Simulation summary

With PET-MAD-S 1.6 (machine-learned potential), we obtain for AgSrSi (No. 119) a stiffness matrix element C44 of 25.69 GPa, a VRH Poisson's ratio of 0.300, an isotropic aggregate V_P of 4.210 km s⁻¹, a polycrystalline transverse sound velocity of 2.249 km s⁻¹ and a θ_D^el of 255.2 K. With DFT (r2SCAN), we obtain for Zr2O (Pnnm) a cell length a of 5.163 Å, a lattice parameter b of 5.739 Å, a unit cell dimension c of 3.217 Å, a density of 6.915 g/cm3 and a mean nearest-neighbour distance of 2.288 Å. With HISS, we obtain for Al₄Ga₂NiY (No. 123) a calculated bandgap energy of 0.00 eV. With PET-OMat-S (machine-learned potential), we obtain for Co₂CaBP (No. 107) a minimum optical phonon frequency ω_min at the Γ point (imaginary modes negative) of 165.2 cm^-1. With DFT-PBEsol, we obtain for ZrTaCN (No. 25) a room-temperature resistivity of 23.5 μΩ-cm. Calculations on GaSbO₄ (No. 14) with MACE-MPA-0 (machine-learned potential) yield a mean atomic volume of 11.2 Å³/atom. Calculations on zinc-blende BeS (F-43m) (-1.5% biaxial strain in the (111) plane) with PET-OMat-S (machine-learned potential) yield a ΔE vs. the undeformed cell of 4.683 meV/atom and a half-trace of the in-plane stress tensor (compression negative) of -3.546 GPa. Calculations on InNa₂AsIBr₅ (No. 1) with r²SCANh yield a calculated bandgap energy of 1.89 eV.